Simulation summary

## H-elimination step cyclo[CCH₂CH₂CHCHCH₂CH₂CH]* → cyclo[CCCH₂CH₂CHCHCH₂CH₂]* + H* on an Ru(0001) slab
rev-vdW-DF2 results
remark: not checked against measurements
reaction energy for separately adsorbed reactants and products: -0.56 eV

## H₂* → 2 H* on SiCl-precovered Mo(321) (5.4 SiCl/nm²), supercell area of 1.11 nm²
RPBE//rev-vdW-DF2 results
remark: not checked against measurements; an adsorbed state may be short-lived; it may split as it lands; the layer is metastable
reaction energy for separately adsorbed reactants and products: -0.80 eV